DFT results

formula, symmetry, theory, volume [Å³/atom]
cubic ordered GaAs0.25P0.75, P-43m, revPBE+D3, 21.5